ordered Hf$_{0.5}$Ti$_{0.5}$Si(11$\bar{2}$0) surface (space group No. 166), 7.6 Å thick by DFT (PBE) -> calculated band gap 0.00 eV
SnTiSi$_2$O$_8$ (space group No. 6) by DFT (PBE) -> mean distance from Sn to its 6 nearest neighbours 2.046 Å, mean distance from Ti to its 6 nearest neighbours 1.963 Å
W3GeSi5 (space group Fmm2) by r2SCAN meta-GGA -> lattice constant a 4.570 Å, lattice constant b 13.71 Å, lattice constant c 7.863 Å
ZnSiN$_2$(11$\bar{2}$0) surface (space group No. 160), 7.6 Å thick by HSE06@PBE -> electron affinity 3.90 eV